DFT results

[r2SCAN meta-GGA] RuIr₂Ga₄Sn (Pnn2): density = 11.66 g/cm³, cohesive energy = 4.81 eV/atom, states at Fermi level = 0.035 per eV per atom
[HSE06 hybrid DFT] Hg₃Ge₂₀Si₃ (Pm3̄n): calculated band gap = 1.25 eV
[r2SCAN meta-GGA] NaYSn (P63/mmc): formation energy = -0.61 eV/atom
[r2SCAN meta-GGA] TlBa₂ReO₆ (C2/m): volume = 17.1 Å³/atom
[r²SCAN+rVV10] KBaCrO₃I (P4/nmm): magnetic moment = 0.00 μB/atom
[r²SCAN+rVV10] Ta15NbW16O87Te (Cm): magnetic moment = 0.00 μB/atom
[r2SCAN meta-GGA] Ta₃PbC₂S₂ (P6₃/mmc): density = 10.90 g/cm³, energy above competing phases = 36 meV/atom, cohesive energy = 6.79 eV/atom, states at Fermi level = 0.28 per eV per atom
[r²SCAN+U] dicalcium ferrite (Pnma): energy of the cheapest swap of two unlike atoms = 2.31 eV
[r²SCAN+rVV10] orthorhombic palladium disulfide: shear modulus = 27 GPa, Young's modulus = 69 GPa
[r2SCAN meta-GGA] Pt₂Te₃ (R3̄c): formation energy = -0.31 eV/atom
[r2SCAN meta-GGA] AgMg₂InTe₄ (P4̄2m): shear modulus = 13.7 GPa, Young's modulus = 36.9 GPa
[r2SCAN meta-GGA] Co₂RhPt (P4/mmm): largest atomic moment = 2.22 μB, magnetisation = 1.22 T, size of the spin polarisation at Fermi level = 54 %, lead of parallel spins over the best other order = 80 meV per magnetic atom
[r2SCAN meta-GGA] CrB-type ZrAl: magnetic moment = 0.00 μB/atom
[r2SCAN meta-GGA] Y2Bi12SnRuO24 (R-3): shear modulus = 29 GPa, Young's modulus = 75 GPa
[SCAN] CuGaGeSiP₄ (Pc): magnetic moment = 0.00 μB/atom
[r²SCAN+rVV10] NaLiSiB3 (P-3m1): elongation of the equilibrium shape = 1, flatness of the equilibrium shape = 3.07, share of the equilibrium shape on its main form of face = 56 %
[r2SCAN meta-GGA] CeY11Co35GaB24 (Amm2) (remark: the magnetic order is undecided): largest atomic moment = 0.72 μB, magnetisation = 0.05 T, size of the spin polarisation at Fermi level = 7 %
[r2SCAN meta-GGA] Ti2W7N10 (I4/mmm), neutral N vacancy, N-rich: formation energy = 2.37 eV
[r2SCAN meta-GGA] Hf₆TiN₈ (P6₃mc): magnetic moment = 0.00 μB/atom
[r2SCAN meta-GGA] Sc₄ZrC₃SbHF (P6₃mc): density = 4.81 g/cm³, cohesive energy = 5.85 eV/atom, states at Fermi level = 0.168 per eV per atom
[GGA-PBEsol] BaSrGeO4 (P212121): magnetic moment = 0.00 μB/atom
[r2SCAN meta-GGA] M'-yttrium orthotantalate: bulk modulus = 156 GPa
[r²SCAN+rVV10] (010)-oriented Y₃Ge₄ surface (Cmcm): surface energy = 1.12 J/m2
[r2SCAN meta-GGA] Ba₅Ta₂₄SiO₆₆ (P1): density = 7.88 g/cm³, cohesive energy = 7.22 eV/atom
[r²SCAN+rVV10] Cs3Sc8Zr4O8N8 (R-3m): states at Fermi level = 0.128 per eV per atom
[r²SCAN+rVV10] RaBaPt (P3m1): barrier to sliding = 0.78 meV/Å², barrier to sliding, at the harder gap if there are two = 0.78 meV/Å²
[r2SCAN meta-GGA] (311)-oriented Bi₂GeO₅ surface (Cmc2₁): surface energy = 0.78 J/m2
[r²SCAN+rVV10] (110)-oriented Hf₂Pt₂SnGe surface (P4̄m2): surface energy = 2.25 J/m2
[r2SCAN meta-GGA] CsVB₂O₆ (Cmc2₁): formation energy = -2.49 eV/atom
[r2SCAN meta-GGA] α-titanium: density = 4.59 g/cm³, cohesive energy = 4.67 eV/atom, states at Fermi level = 0.811 per eV per atom [observed: density 4.506 g/cm³ (α, hcp, 293 K), cohesive energy 470 kJ/mol (heat of atomisation)]
[r²SCAN+U] MnTi₂O₆ (C2/m): shear modulus = 75 GPa, Young's modulus = 198 GPa
[RPBE] (100)-oriented CoNiSn₃ surface (Pnma): adsorption energy of H by RPBE = -0.06 eV